Calculated properties

formula & space group & system & theory & remark & calculated VBM–CBM gap [eV] & experimental value \\
\hline
platinum(IV) sulfide (PtS2) & #164 & -0.8% equibiaxial strain in (0001) & r²SCAN+D3(BJ)-ATM & doubtful: it relaxed to a cell whose proportions differ from the given one's by over 8% & 1.04 & unstrained PtS2 (P-3m1): band gap 0.95 eV (layer-type structure) \\